transition-state theory on optB88-vdW//r²SCAN+rVV10 run on clean copper (111) surface, (1-ethyl-1,4-cyclohexadiene)(ethylbenzene)ruthenium adsorbed on a full inhibitor layer of pyridine (bound by pyridine → C5H4N* + ½ H2; 4.7 per nm²), less one molecule per cell,, 1.48 nm² cell (remark: not checked against measurements; with estimated vibrations) finished: activation energy for molecular desorption from the Arrhenius equation at 250 °C = 1.04 eV, 150 °C rate constant for desorption as the intact molecule, as log10(k/s⁻¹) = 6.6, 250 °C rate constant for desorption as the intact molecule, as log10(k/s⁻¹) = 9.0, 350 °C rate constant for desorption as the intact molecule, as log10(k/s⁻¹) = 10.6
r²SCAN+rVV10 run on amorphous InGaZnO4 with 6.9 OH per nm², reaction O-H* + RuO4 → O-RuO3(OH)*, 1.16 nm² cell (remark: one patch of a glass that a learned potential made; the slab has a lower form) finished: partial charge of the reacting H atom at the transition state from Bader analysis = 0.63 e, partial charge of the reacting Ru atom at the transition state from Bader analysis = 2.38 e
rev-vdW-DF2//r²SCAN+rVV10 run on (0001) surface of wurtzite CoO bearing 5.7 bridging OH groups per square nanometre, representing cobalt native oxide, reaction Ru(PhEt)(Et-chd) → Ru(PhEt)* + Et-chd (Ru(PhEt)(Et-chd) = (1-ethyl-1,4-cyclohexadiene)(ethylbenzene)ruthenium), 1.40 nm² cell (remark: r2SCAN+rVV10 missed its lab check on barriers; a lower path may exist; this method nearly closes the oxide's gap) finished: energy of the transition state with respect to the separated reactants = 0.32 eV
rev-vdW-DF2//r²SCAN+rVV10 run on aminated monoclinic HfO2(001), with 3.8 bridging NH2 and 3.8 bridging OH per nm², reaction Ru(tmm)(CO)3 → Ru(tmm)(CO)2* + CO (Ru(tmm)(CO)3 = tricarbonyl(trimethylenemethane)ruthenium), 1.06 nm² cell (remark: r2SCAN+rVV10 missed its lab check on barriers; a lower path may exist; a lower, reacted state exists; the slab has a lower form) finished: activation energy Ea referenced to the adsorbed state = 1.68 eV
transition-state theory on optB88-vdW//r²SCAN+rVV10 run on clean ruthenium (0001) surface, bis(hexafluoroacetylacetonato)copper adsorbed on a full inhibitor layer of (dimethylamino)trimethylsilane (bound by SiMe3(NMe2) → SiC5H14N* + ½ H2; 1.9 per nm²), less one molecule per cell,, 1.57 nm² cell (remark: not checked against measurements; with estimated vibrations) finished: activation energy for molecular desorption from the Arrhenius equation at 250 °C = 3.57 eV, 150 °C rate constant for desorption as the intact molecule, as log10(k/s⁻¹) = -21.2, 250 °C rate constant for desorption as the intact molecule, as log10(k/s⁻¹) = -13.0, 350 °C rate constant for desorption as the intact molecule, as log10(k/s⁻¹) = -7.5
transition-state theory on r²SCAN+rVV10 run on clean tungsten (110) surface, tricarbonyl(trimethylenemethane)ruthenium adsorbed on a full inhibitor layer of butanethiol (bound by BuSH → C4H9S* + ½ H2; 6.1 per nm²), less one molecule per cell,, 1.48 nm² cell (remark: not checked against measurements; the reference layer relaxed to a lower form; with estimated vibrations) finished: activation energy for molecular desorption from the Arrhenius equation at 250 °C = 0.47 eV, log10(ν_des / s⁻¹) for desorption of the intact molecule at 250 °C = 17.6, 150 °C rate constant for desorption as the intact molecule, as log10(k/s⁻¹) = 11.9, 250 °C rate constant for desorption as the intact molecule, as log10(k/s⁻¹) = 13.0
r²SCAN+rVV10 run on bare TiN(100), reaction C4H3S* + H2 → thiophene + H* at a full inhibitor layer of thiophene (bound by thiophene → C4H3S* + ½ H2; 3.9 per nm²), 1.78 nm² cell (remark: this method missed its lab check on layers' densities and losses; other bonds change too) finished: overall energy change of reaction from isolated reactants to isolated products = 0.75 eV, ΔE_des (gaseous product) = 0.98 eV
transition-state theory on HSE06-D3(BJ)//r²SCAN+rVV10 run on amorphous SiO2 with 4.1 OH per nm², reaction O-H* + HfCp(NMe2)3 → O-Hf(C5H5)(NMe2)2* + HNMe2 (HfCp(NMe2)3 = (cyclopentadienyl)tris(dimethylamido)hafnium) at a full inhibitor layer of CF3COOH (bound by CF3COOH + OH* → C2O2F3* + H2O; 3.4 per nm²), less one molecule per cell,, 1.45 nm² cell, gas at 10 Pa (remark: not checked against measurements; one patch of a glass that a learned potential made; the slab has a lower form; with estimated vibrations) finished: Arrhenius activation energy of the reaction from the adsorbed state at 250 °C = 0.08 eV, log10 of the first-order rate constant for reaction of the adsorbed species, in s⁻¹, at 250 °C = 10.9, decadic logarithm of the reverse reaction rate constant, k in s⁻¹, at 250 °C = 12.1, base-10 logarithm of the reactive sticking coefficient, 250 °C = -1.9
ωB97M-V//r²SCAN+rVV10 run on dimerized Ge(100)-(2×1) surface saturated with one H atom per dimer atom, SiCl4 adsorbed, 1.28 nm² cell (remark: not checked against measurements) finished: molecular E_ads, negative for exothermic adsorption = -0.44 eV